Computed values

AMSET without the carriers' screening of phonons (r2SCAN's bands fitted to HSE06's, with spin-orbit coupling) gives wurtz-stannite Li<sub>2</sub>CdSnS<sub>4</sub> a μ<sub>h</sub> (AMSET, 300 K) of 8 cm2/V·s, a Seebeck coefficient calculated with AMSET at 300 K and a hole concentration of 10¹⁹ cm⁻³ of 371 uV/K, a hole drift mobility along the second-best axis at T = 300 K from AMSET of 7 cm2/V·s, a hole POP scattering rate at 300 K (undoped crystal) of 127.0 per ps, a relative contribution of polar optical phonons to hole scattering in the pure crystal at 300 K of 88 % and an electrical conductivity σ computed with AMSET for 10¹⁹ cm⁻³ hole doping at 300 K of 9 S/cm.